First-principles data

Compound & Case & Functional & Remark & Result \\
\hline
180° domain wall on the (100) plane of Pca2_1 ZrO₂ & -3% biaxial strain orthogonal to the polarization axis, tetragonal pattern maintained and polar layers in register & r2SCAN+rVV10 & not checked against measurements & domain wall energy density 269.7 mJ/m²; coherent domain-wall motion barrier per step, with O kept in its cation tetrahedron 41.8 mJ/m²; lattice depinning field of a rigid domain wall at 0 K for the path keeping oxygen in its cation tetrahedron 3.2 MV/cm; polarization jump across the domain wall, O kept within its cation tetrahedron 128.5 μC cm⁻²; domain-wall expansion (wall-normal) -2 pm \\
180° domain wall on the (100) plane of Pca2_1 HfO₂ & with the tetragonal pattern reversed and the polar layers in register, at -2% biaxial strain across the polar axis & HSE06 on r2SCAN+rVV10 geometries & not checked against measurements & domain wall energy density 220.8 mJ/m²; energy barrier for rigid translation of the entire wall by one step, O crossing the cation plane 45.8 mJ/m² \\